RPA@r2SCAN run on Al4CN2Se in I-42m finished: enthalpy of formation = -0.92 eV per atom
LDA run on rhombohedral InZnAsTe in R3m (remark: doubtful: the gap is so narrow that the bands may be inverted) finished: electron band mass = 0.03 m₀